Calculated properties

According to LDA, (Bi, Na) co-doped SrTiO3 perovskite (1 Bi and 1 Na on Sr sites per 4 f.u.) (min-energy config. found, stress = 0, SG Pm, axes apc ≤ bpc ≤ cpc) (remark: not checked against measurements; omits the quantum motion that keeps real SrTiO3 non-polar; includes local shifts around the defects) has an average polar shift of Ti in the a direction of 0.035 angstrom, a mean polar displacement Δ_Ti along b of 0.000 angstrom and an average polar displacement of Ti along c of 0.153 angstrom.
According to PBEsol, the 16-formula-unit anatase TiO2 cell containing 1 Al_Ti and 1 F_O (minimum-energy configuration among those sampled, fully optimized, Pm symmetry, axes as in undistorted anatase, ordered a ≤ b) (remark: not checked against measurements; includes local shifts around the defects) has an average polar shift of Ti in the a direction of 0.010 angstrom, a mean polar displacement Δ_Ti along b of 0.000 angstrom, an average polar displacement of Ti along c of 0.024 angstrom and an ionic polarisation (point-charge model, formal valences) of 4.0 μC/cm2.
At the LDA level, a perovskite-type SrTiO3/BaTiO3 superlattice with (001) interfaces (3 and 1 cation planes in turn, stress-free, space group Pc, pseudocubic axes a ≤ b) (remark: not checked against measurements; its symmetry isn't settled; omits the quantum motion that keeps real SrTiO3 non-polar) shows an average polar shift of Ti in the a direction of 0.038 angstrom, a mean polar displacement Δ_Ti along b of 0.038 angstrom and an average polar displacement of Ti along c of 0.028 angstrom.
At the PBEsol level, rutile TiO2 with 1 Ti replaced by Zn and 1 oxygen vacancy in a supercell of 8 formula units (lowest in energy of the arrangements tried, relaxed to σij = 0, Cm space group, indexed on the ideal rutile cell with a ≤ b) (remark: not checked against measurements; undoped rutile TiO2 comes out much too soft; includes local shifts around the defects) shows an average polar shift of Ti in the a direction of 0.001 angstrom, a mean polar displacement Δ_Ti along b of 0.001 angstrom and an average polar displacement of Ti along c of 0.110 angstrom.